Simulation summary

Br2 adsorbed on the amorphous HfO2 surface carrying 6.7 OH per square nanometre, coverage 0.84 per nm², intact; HSE06-D3//r²SCAN+rVV10 (remark: not checked against measurements; one small patch, and a learned potential made the glass); adsorption energy (negative if bound) -0.83 eV